Crystal, Space group, Case, Theory, Remark, Surface energy [J/m2]
CoCu₂Ga₂(103) surface, "I4/mmm, no. 139", -, r²SCAN, -, 1.46
Co2AlRh3S8, R-3m, (01-12) surface, r2SCAN+rVV10, may be polar, 1.13